Compound	Symmetry	Case	Functional	Static dielectric constant κ	observed
SrB2HfO6	R-3c	-	GGA-PBEsol	11	-
SrAg2PbCl6	R-3, #148	P = 1.5 GPa	GGA-PBEsol	10	-
TiGeO4	I41/a	-	r²SCAN	27	-
rock-salt CaO	Fm-3m	-0.8% biaxial strain in the (111) plane	LDA	14	unstrained CaO (Fm-3m): static permittivity = 11.8 (ceramic, at 1 MHz)
RbScO2	P63/mmc, #194	-	GGA-PBEsol	18	-
SrCdSSe	R3m	-	r2SCAN+D3(BJ)-ATM	17	-
Mg3ZnTe4	P-43m	-	AM05	9	-
PbCO2Cl	C2/m, #12	-2% isotropic strain within the (010) plane	r²SCAN	27	-
LaSc3O6	R3, #146	-	GGA-PBEsol	24	-
KNa2PO3S	Cm, #8	-	r²SCAN	7	-
CsKScBiS4	P2/m, #10	-	r2SCAN+D3(BJ)	20	-
SrCaBiSbO6	R3	-	GGA-PBEsol	28	-